First-principles data

Task: estimate the DFT (r2SCAN) result for hexagonal close-packed zinc (remark: not checked against measurements).
Answer: specific Sharvin conductance, (0001) plane 0.836 ×10¹⁵ S/m², specific Sharvin conductance, (10-10) plane 0.709 ×10¹⁵ S/m², specific Sharvin conductance, (11-20) plane 0.758 ×10¹⁵ S/m², specific Sharvin conductance, (10-11) plane 0.766 ×10¹⁵ S/m² and ballistic conductance per area, mean over all planes 0.794 ×10¹⁵ S/m²

Task: estimate the DD-RSH-CAM result for Si on O's site in rhombohedral YOF (R-3m) (remark: a charge may not be stable; the carriers may be the host's own; the host's gap may be too wide).
Answer: trap level E_t − E_v (2-/3-) 7.79 eV, trap depth E_c − E_t (2-/3-) 0.74 eV, trap level E_t − E_v (3-/4-) 7.95 eV and trap depth E_c − E_t (3-/4-) 0.58 eV

Q: What does ωB97M-V/SMD//B3LYP-D4 give for the hydrolysis of the Ge-Ge bond in GeF3-GeH3 (a cluster model of germanium) in aqueous solution (3 additional explicit water molecules, pure water, associative mechanism) (remark: this method missed its lab check; ωB97M-V's barriers for Ge and SiGe are far above those from measured etch rates)?
A: The ΔG‡(25 °C, largest rise from reactants or any earlier minimum) is 189.7 kJ mol⁻¹ and the decadic logarithm of the Eyring–Polanyi rate per bond in s⁻¹ at 25 °C in neat water is -20.4.

Q: What does DFT (PBEsol) give for (Dy + Ta)-doped rutile TiO2 (8-f.u. cell, Ti sites substituted with 1 Dy and 1 Ta) (most stable ordering identified (Cm), optimized at zero stress, undistorted rutile axes labeled so that a ≤ b) (remark: the same calculation in PBEsol on the r2SCAN+rVV10 structure missed its lab check)?
A: The electronic contribution to the permittivity along a is 6.15, the optical dielectric constant along the b axis is 6.15 and the optical-frequency dielectric constant for E ∥ c is 7.19.

Task: estimate the transition-state theory on optB88-vdW//r²SCAN+rVV10 result for methanesulfonic acid adsorbed on OH-terminated amorphous Al2O3 (7.2 OH nm⁻²) (1.11 nm² supercell, gas pressure 10 Pa) (remark: not checked against measurements; one patch of a glass that a learned potential made; the slab has a lower form).
Answer: base-10 logarithm of the equilibrium fractional coverage of the intact adsorbate at 250 °C, without reactions -0.8

Task: estimate the DFT (r2SCAN) result for GaAs (gallium arsenide) (F-43m) (under uniaxial strain perpendicular to (111), in-plane lattice parameters fixed) (remark: past the first instability in r2SCAN).
Answer: min. phonon freq. (15% tensile strain, small-supercell q-points, excl. Γ acoustic modes, imaginary if < 0) 1.87 THz

Task: estimate the RPBE result for a pseudomorphic Ni overlayer on bare θ-TaN(0001)-Ta (remark: the same calculation in r2SCAN+rVV10 missed its lab check on wetting).
Answer: energy change per atom on transferring metal from its unstrained bulk to monolayer 1 (negative when it wets) -0.57 eV, per-atom energy of added monolayer 2 with the unstrained bulk metal as zero 0.55 eV, per-atom energy of added monolayer 3 with the unstrained bulk metal as zero 0.38 eV, Δγ for the first monolayer, bulk-metal reference -1.22 J/m2 and average energy per atom to desorb the whole first monolayer as free atoms 4.70 eV

Q: What does DFT (r2SCAN) give for the Ce_C defect in C (carbon) (Fd-3m)?
A: The minimum Ce–C interatomic distance in charge state -1 is 1.99 angstrom and the Δr(Ce) from the lattice site, q = -1 is 0.05 angstrom.

Task: estimate the rev-vdW-DF2//r²SCAN+rVV10 result for the reaction Si-H* + HfCl4 → Si-Cl* + HfHCl3 on hydrogen-terminated 4H-SiC(0001) surface with one H bonded to each topmost Si (slab cell with a surface area of 0.98 nm²) (remark: not checked against measurements; on the hexagonally stacked one of this polytype's two terraces; other bonds change too).
Answer: E(adsorbed products) − E(separated reactants) 0.90 eV, reaction energy from the separated reactants to the separated products 1.02 eV and by-product desorption energy 0.12 eV

Q: What does DFT (r2SCAN) give for a Ga atom (bonded to 5 O; 3.89 Å from the defect) at an O vacancy (charge +2; the missing O was bonded to 1 In, 1 Ga and 2 Zn; nearest metals Ga at 1.9 Å, In at 2.1 Å, Zn at 2.5 Å, Zn at 2.5 Å and In at 3.7 Å) in a-InGaZnO4 model prepared by cooling at 3 K/ps (remark: such values missed their lab check; a learned potential made the glass)?
A: The ⁷¹Ga QCC (C_Q) is 21.3 MHz and the η_Q is 0.58.

Task: estimate the RPBE result for a normal As–As bond in the vicinity of the GaAs(001)/Al2O3 interface (GaAs with As termination) (1.0 Å into the GaAs from interface 1, the upper As-terminated (001) face of GaAs against Al2O3, total charge 0, reaction: As-As + H2O → As-OH + H-As) (remark: one path at one site in one model; an end point may not be fully relaxed; not checked against measurements).
Answer: reaction energy ΔE_r (E_FS − E_IS) 1.16 eV

Task: estimate the r²SCAN ΔSCF on r²SCAN+rVV10 geometries result for an O atom (in C5MoO5; bonded to C, and to Hf of the surface; one of 2 alike) of the adsorbed product of the step Mo(CO)6 → Mo(CO)5* + CO on monoclinic HfO2(-111) hydroxylated to 2.3 bridged and 2.3 terminal OH groups/nm² (adsorbate coverage of 0.76 per nm²) (remark: not checked against measurements; the product may have lower forms).
Answer: core-level O 1s binding-energy shift (relative to O bonded to C in gaseous hexacarbonylmolybdenum) -1.35 eV, initial-state part of the O 1s shift (relative to O bonded to C in gaseous hexacarbonylmolybdenum) -0.17 eV and final-state (screening) part of the O 1s shift (relative to O bonded to C in gaseous hexacarbonylmolybdenum) -1.18 eV

Q: What does RPBE on rescaled rev-vdW-DF2 geometries give for F in place of one Ti atom 4.2 Å below the TiN(100) surface (F displaced from the lattice site after relaxation) (remark: the same calculation in rev-vdW-DF2 missed its lab check on pure metals; run without spin, though it may be magnetic)?
A: The reaction energy for substituting F for Ti, consuming HF(g) and yielding ½ H2(g) and Ti(s) is 6.17 eV.

Task: estimate the scalar-relativistic PBE0 result for a free pair of neutral beryllium and xenon atoms (pair energy minus the sum of the isolated-atom energies, lowest state found) (remark: not checked against measurements).
Answer: two-body interaction energy at 0.125 Å separation 9842.3 eV, two-body interaction energy at 0.15 Å separation 7193.1 eV, two-body interaction energy at 0.2 Å separation 4239.2 eV, two-body interaction energy at 0.25 Å separation 2668.6 eV, two-body interaction energy at 0.3 Å separation 1767.6 eV and two-body interaction energy at 0.35 Å separation 1231.0 eV

Task: estimate the HSE06 on r²SCAN geometries result for a Ga atom (bonded to 4 O; 3.25 Å from the defect) (the higher in coupling of 2 such) at interstitial H (charge -1; as a hydroxyl; nearest metals Zn at 2.2 Å, In at 2.5 Å, In at 2.7 Å, Ga at 3.3 Å and Ga at 3.3 Å) in amorphous 3:1:2 indium-gallium-zinc oxide (remark: such values missed their lab check; a learned potential made the glass; the structure isn't a minimum in HSE06; it may ionize in a larger cell; metals trap two of the electrons, and in HSE06 such forms are almost never as stable as charge +1; includes a lasting rearrangement of the glass; the sign means little, as η is near 1).
Answer: ⁷¹Ga QCC (C_Q) -16.4 MHz

Task: estimate the PBE0-D3(BJ)//ωB97X-D3(BJ) result for the gas-phase ligand exchange SiHCl3 + Si2H6 → SiH2Cl2 + SiH3SiH2Cl (remark: not checked against measurements).
Answer: enthalpy of reaction at 298 K 8.8 kJ mol⁻¹

Task: estimate the r²SCAN ΔSCF on r²SCAN+rVV10 geometries result for a surface Ru atom (bonded to 9 Ru, and to I of the adsorbate; 1.2 Å below the adsorbate-free surface's top heavy atom; one of 2 alike) beside intact adsorbed TiI4 on Ru(0001) with one hcp-bound O atom per four top-layer Ru atoms (2×2 periodicity) (adsorbate coverage of 0.99 per nm²) (remark: its lab check passed, but had no case like this; partly dissociated, with a bond stretched by over 18%; at best metastable, as a reacted form is lower; a bond of the surface opens).
Answer: Ru 3d5/2 core-level binding energy relative to E_F (calibrated against one experimental peak) 279.56 eV, ruthenium 3d5/2 core-electron binding energy shift (ΔCEBE) from the same level in the substrate -0.44 eV, Ru 3d5/2 BE shift from the substrate line (initial-state part only) -0.39 eV and screening component of the substrate-referenced ruthenium 3d5/2 binding-energy shift -0.05 eV

Task: estimate the DFT (r2SCAN) result for interstitial F at the Si-terminated CoSi2(111) ∥ N-terminated WC-prototype TaN(0001) coincidence interface (areal solute density 1/0.86 nm⁻², commensurate 7:12 surface cells, θ = 10.9°, ε(TaN) = -2.2%, -2.2%) (remark: this method missed its lab check; an idealized interface, with no sites tried inside the TaN; a lower structure may exist; the clean interface may be only metastable; the fracture surfaces are metastable; the conductor would break within itself first).
Answer: solute-induced change in the work of separation per solute atom in the Rice-Wang model, solute on the CoSi2 side after fracture (negative = embrittling) -1.38 eV and shift in the work of separation per unit interface area due to segregation, for cleavage leaving the solute on CoSi2 -0.26 J/m2

Q: What does RPBE//rev-vdW-DF2 give for WBr4(a) → WBr3(a) + Br(a) on the Si-terminated (112) face of the tetragonal polymorph of WSi2 (remark: this method puts whole depositions too far uphill; the surface itself rearranges)?
A: The ΔE of reaction with adsorbates at infinite separation is -2.34 eV.

Task: estimate the DFT (LDA) result for polar orthorhombic Hf0.5Zr0.5O2 (space group 29) with cation-site Ga at 6.25% and compensating O vacancies on 1.56% of the O sublattice ((001) film, biaxial strain ε = -2%, one quasi-random cation arrangement in a Hf15Zr15Ga2O63 cell) (remark: not checked against measurements).
Answer: unit-cell parameter a 5.082 angstrom, b-axis length 4.886 angstrom and c lattice parameter 5.081 angstrom

Q: What does r²SCAN-D4//ωB97X-D3(BJ) give for gaseous Ge(NH2) (name: amidogermanium) (remark: not checked against measurements)?
A: The IE_v is 7.02 eV, the adiabatic ionization energy (AIE) is 6.98 eV, the EA_adiab is 0.35 eV and the vertical photodetachment energy of the anion is 0.64 eV.

Task: estimate the r²SCAN+rVV10//rev-vdW-DF2 result for H2(a) → 2 H(a) over W(110) (remark: the same calculation in rev-vdW-DF2 missed its lab check).
Answer: intrinsic activation energy of the surface step, from the adsorbed reactant 0.02 eV and transition-state energy relative to the gas-phase reactant -0.55 eV

Task: estimate the r²SCAN+rVV10 result for the 180° domain wall on (010) in polar orthorhombic (Pca21) Hf0.5Zr0.5O2 (with the tetragonal pattern kept and the polar layers in register, cations ordered in planes that alternate along c, at +1% biaxial strain across the polar axis).
Answer: average bond length of Hf in the domain interior 2.154 angstrom, average bond length of Zr in the domain interior 2.169 angstrom, avg. Hf bond length, DW region 2.165 angstrom, avg. Zr bond length, DW region 2.196 angstrom, average Hf bond length at the saddle point of domain-wall motion 2.242 angstrom and average Zr bond length at the saddle point of domain-wall motion 2.250 angstrom

Task: estimate the ωB97M-V//r²SCAN+rVV10 with a CCSD(T) cluster correction result for the etch step (*Si)2(*SiH)SiF + HF(g) + H2O(g) → (*Si)(*SiH)SiF2 + *SiH + H2O(g) (HF breaking the Si-Si back bond, with H2O as the proton's relay) on Si(100)-(2×1) passivated with one H per dimer atom (two per dimer) (A = 1.18 nm² per surface cell) (remark: r2SCAN+rVV10 missed its lab check on barriers; a higher saddle may lie on the way; the saddle covers only a later part of the step).
Answer: E_a from the adsorbed state 1.55 eV and TS energy relative to separated reactants 0.76 eV

Q: What does rev-vdW-DF2 give for NH2 on δ-Ni2Si(100), Ni-terminated, in the b < a < c axis setting?
A: The nearest surface Si distance from adsorbate N is 1.83 angstrom, the nearest surface Ni distance from adsorbate N is 1.99 angstrom and the N–H bond distance in the adsorbate is 1.02 angstrom.

Task: estimate the ωB97M-V//ωB97X-D3(BJ) result for gaseous Ga(GeH3)Cl2 (name: dichloro(germyl)gallium).
Answer: Ga 4p character of the excess-electron orbital in the relaxed anion 32 %, Ga 4s character of the excess-electron orbital in the relaxed anion 25 %, Cl 3p character of the excess-electron orbital in the relaxed anion 16 %, Ge 4p character of the excess-electron orbital in the relaxed anion 9 %, H 1s character of the excess-electron orbital in the relaxed anion 6 % and fraction of the excess-electron orbital not spanned by the occupied free-atom shells at the anion equilibrium geometry 9 %

Q: What does B3LYP-D4/C-PCM with no outer waters give for aqueous [Co(H2O2)(O2)(H2O)4]⁺ (octahedral, quintet, ligand bound by 1 O and 1 OH, protonated at O and coordinated O; ligand, in any protonation state: peroxide) (remark: a ligand is largely a radical, so the oxidation state is only formal)?
A: The bond length r(O-H) at the H bearing the most positive charge is 0.972 angstrom, the zero point energy E_ZP is 347.0 kJ mol⁻¹ and the co-ordination number of the cobalt centre is 6.

Q: What does ωB97X-D3(BJ) give for the gas-phase reaction Si(OCH3)3(CH2CH2CH3) + cyclo[CH2SiH2CH2SiH2] → Si(OCH3)2(CH2CH2CH3)(CH2SiH2CH2SiH2OCH3) (second reactant: a molecular model of a carbosilane ring of two Si; surface modeled: a low-k organosilicate)?
A: The distance between the Si and O atoms of the reacting bond in the first reactant is 1.64 angstrom, the MBO of the reacting Si–O bond in reactant 1 is 1.21, the Hirshfeld charge q_Si in reactant 1 is 0.51 e, the length of the silicon–carbon bond that reacts in the second reactant is 1.89 angstrom, the Mayer bond order of the reacting Si-C bond in the second reactant is 1.03 and the q(Si) (Hirshfeld, reacting atom of reactant 2) is 0.34 e.

Task: estimate the LC-ωPBE-D3(BJ)/SMD//B3LYP-D4 result for the aqueous cleavage of the In-O bond of [In(OH)3-OSi(OH)3]⁻ (a cluster model of a silicate of In) by H2O2 (keeping its O-O bond) (3 further explicit waters, etchant at 1 mol/L, a path on which the metal first binds the new group) (remark: this method missed its lab check; includes the metal's uptake of water; the metal may hold too few waters; forms with a further bridge, which can be much lower, were left out).
Answer: free energy of the product complex with respect to the isolated reactants at 25 °C 15.4 kJ mol⁻¹

Task: estimate the RPBE-D3//r²SCAN+rVV10 result for AlMe2Cl adsorbed on GaN(0001), with three F for every four top Ga atoms (coverage 0.95 per nm², reacted: split into AlC2H6 (on F and Ga) and Cl (on Ga), 1 Al-Cl bond opened) (remark: not checked against measurements; the slab has an unscreened polarization field; counts from the monomer, though the vapour can be largely dimers; other products may be lower).
Answer: reactive adsorption energy E_ads vs. gas-phase adsorbate (more negative = stronger binding) -3.43 eV

Q: What does DFT (r2SCAN) give for oxygen vacancy near the a-HfO2/a-InGa3Zn2O8 interface (interface 2, depth 2.6 Å into a-InGa3Zn2O8, CN(Ga) = 1, CN(In) = 1, CN(Zn) = 1, Fermi energy at the a-InGa3Zn2O8 VBM, molecular O2 as reference) (remark: one site in one model; not checked against measurements)?
A: The defect formation energy in charge state +1 is 2.74 eV and the defect formation energy in charge state 0 is 4.24 eV.

Q: What does PBEsol on r²SCAN geometries give for borosilicate glass with 4 B per 15 Si and one extra Co atom (charge +2, Fermi level at the gap centre, ⟨lowest-energy site⟩ averaged over the simulation cells) (remark: not checked against measurements; the glass is a bond-switching model)?
A: The solution energy relative to bulk Co is 5.23 eV and the solution energy relative to an isolated Co atom is -0.59 eV.